According to HSE06, BaAg₂SnTeS₃ (P1) has a computed energy band gap of 1.31 eV.